Computed values

r²SCAN run on Si_2O≡Si dangling bond near the Si(001)/HfO2 interface, 0.6 Å into the Si from interface 2, the lower (001) face of Si against HfO2, total charge 0, reaction: Si-H + H′2 → Si-H′ + HH′ (remark: one path at one site in one model; the products have a lower arrangement; the same calculation in HSE06 missed its lab check) finished: energy of the final state with respect to the neutral passivated site alone and a free H2 molecule = 0.81 eV